Computed values

Task: estimate the GGA-PBEsol result for a (101) slab of GeSi3Ti2 (#20).
Answer: specific surface energy 1.95 J/m2

Q: What does r2SCAN meta-GGA give for a (11-22) slab of Er2Sn4Zr3 (#193)?
A: The specific surface energy is 1.09 J/m2.

Task: estimate the r2SCAN meta-GGA result for a (001) slab of Ba15MgO48Ti4Zr12 (#8) (remark: may be polar).
Answer: specific surface energy 1.66 J/m2

Q: What does r2SCAN meta-GGA give for a (21-30) slab of Bi2RuZr6 (#189)?
A: The specific surface energy is 1.36 J/m2.

Q: What does r2SCAN meta-GGA give for a (221) slab of antiperovskite AlCTb3?
A: The specific surface energy is 1.40 J/m2.

Q: What does r2SCAN+rVV10 give for the (011) surface of NiGeSb (P21/c) (no spin)?
A: The specific surface energy is 1.08 J/m2.

Task: estimate the r2SCAN+rVV10 result for a (01-12) slab of AgCs3Se2 (#167) (remark: perhaps lowered by a distortion).
Answer: specific surface energy 0.29 J/m2

Q: What does r2SCAN+rVV10 give for a (310) slab of Bi12Pd4Sr (#204)?
A: The specific surface energy is 0.63 J/m2.

Q: What does r2SCAN meta-GGA give for a (012) slab of Lu7MnO32Y8 (#1)?
A: The specific surface energy is 0.98 J/m2.

Task: estimate the r2SCAN meta-GGA result for a (310) slab of Mg3O4Zn (#221).
Answer: specific surface energy 1.49 J/m2

Q: What does r2SCAN meta-GGA give for a (10-11) slab of As2O6Sr (#162)?
A: The specific surface energy is 0.73 J/m2.

Q: What does r2SCAN meta-GGA give for a (110) slab of Cu2Se4TiZn (#31)?
A: The specific surface energy is 0.26 J/m2.

Task: estimate the r2SCAN meta-GGA result for a (11-26) slab of CdIn4P4Se (#160).
Answer: specific surface energy 0.75 J/m2

Task: estimate the r2SCAN+rVV10 result for the (001) surface of Sc3MgIn (Cmcm).
Answer: specific surface energy 1.34 J/m2

Task: estimate the r2SCAN meta-GGA result for a (310) slab of O5Ru2 (#15).
Answer: specific surface energy 1.19 J/m2

Task: estimate the r2SCAN meta-GGA result for a (001) slab of V4W3 (#139).
Answer: specific surface energy 3.12 J/m2